r²SCAN gives Y5Si3H (P6_3/mcm, hexagonal) a volume-normalized absorption cross section of a small nanosphere in water (400–700 nm) of 15 μm²/μm³ and a volume-normalized absorption cross section of a small nanosphere in water (700–1350 nm) of 6.1 μm²/μm³. r²SCAN gives ordered Sr0.5Ca0.5Cu2Al (P-6m2, hexagonal) a volume-normalized absorption cross section of a small nanosphere in water (400–700 nm) of 43 μm²/μm³ and a volume-normalized absorption cross section of a small nanosphere in water (700–1350 nm) of 4.6 μm²/μm³. r²SCAN gives ScNi5In7 (Imm2) a volume-normalized absorption cross section of a small nanosphere in water (400–700 nm) of 13 μm²/μm³ and a volume-normalized absorption cross section of a small nanosphere in water (700–1350 nm) of 6.0 μm²/μm³. r²SCAN gives LaAgAl2 (R-3m) a volume-normalized absorption cross section of a small nanosphere in water (400–700 nm) of 15 μm²/μm³ and a volume-normalized absorption cross section of a small nanosphere in water (700–1350 nm) of 4.6 μm²/μm³.